First-principles data

| crystal | space group | case | theory | result |
|---|---|---|---|---|
| Ti₃Mn | Immm, No. 71 | pressurized to 4.5 GPa | BEEF-vdW | density of states within about 0.2 eV of the Fermi level 0.967 states/eV per atom; mean Fermi velocity 2.689 10⁵ m/s |
| half-Heusler MgPtSb | F-43m, No. 216 | biaxially strained by +0.5% in the (110) plane | r2SCAN | density of states within about 0.2 eV of the Fermi level 0.393 states/eV per atom; mean Fermi velocity 8.417 10⁵ m/s; energy relative to the unstrained cell 0.506 meV/atom; mean in-plane stress, positive in tension 0.760 GPa |
| ordered Ta₀.₅Nb₀.₅C | I4₁/amd, No. 141 | - | r2SCAN+rVV10 | density of states within about 0.2 eV of the Fermi level 0.330 states/eV per atom |
| Sn₃Se₄Te₂ | P3m1, No. 156 | - | MS-PBEl | density of states within about 0.2 eV of the Fermi level 0.195 states/eV per atom |
| Ca₂AuMg | P4/mmm, No. 123 | same cell size and shape as Ca₂AuAg | WC | density of states within about 0.2 eV of the Fermi level 0.780 states/eV per atom; mean Fermi velocity 4.767 10⁵ m/s |
| Ti₃Sb | Pm-3m, No. 221 | - | LDA | density of states within about 0.2 eV of the Fermi level 1.493 states/eV per atom; mean Fermi velocity 2.278 10⁵ m/s |
| AlPdGa | P-6m2, No. 187 | - | PBEsol | density of states within about 0.2 eV of the Fermi level 0.352 states/eV per atom; mean Fermi velocity 6.924 10⁵ m/s; Drude plasma energy (mean over directions) 5.887 eV; Drude plasma energy (in the basal plane) 6.003 eV; Drude plasma energy (along c) 5.648 eV; resistivity times mean free path, ρλ (mean over directions) 11.84 10⁻¹⁶ Ω m² |
| ScCu₄Cd | F-43m, No. 216 | - | LDA | density of states within about 0.2 eV of the Fermi level 0.498 states/eV per atom |
| YPdAs | P6₃mc, No. 186 | - | PBEsol | density of states within about 0.2 eV of the Fermi level 0.183 states/eV per atom; shear modulus (Hill average) 47.26 GPa; Young's modulus (Hill average) 124.3 GPa; elastic constant C11 210.6 GPa; elastic constant C12 124.8 GPa; elastic constant C13 66.72 GPa |
| MgCuSi | P4/nmm, No. 129 | - | r2SCAN | density of states within about 0.2 eV of the Fermi level 0.272 states/eV per atom |
| TaWS₂Se₂ | P3m1, No. 156 | - | rVV10 | density of states within about 0.2 eV of the Fermi level 0.462 states/eV per atom |
| IrGe₂ | Fm-3m, No. 225 | same cell size and shape as IrSn₂ | HISS+SOC | density of states within about 0.2 eV of the Fermi level 0.406 states/eV per atom; mean Fermi velocity 7.080 10⁵ m/s |